Simulation summary

* hydroxylated m-ZrO₂(001) at a bridging OH coverage of 7.5 nm⁻², surface Zr atom (bonded to 6 O, and to N of the adsorbate; 1.0 Å below the adsorbate-free surface's top heavy atom) beside the adsorbed product of the step O-H* + Zr(NMe2)4 → O-Zr(NMe2)3* + HNMe2, coverage = 0.93/nm2: HSE06 ΔSCF on r2SCAN+rVV10 geometries (remark: its lab check passed, but had no case like this; its calibration, in a metal, may not carry over; the product may have lower forms; less sure for a transition metal in a compound) Zr 3d5/2 binding energy (referenced to the vacuum level of the adsorbate-free surface, calibrated to one measured line) 186.55 eV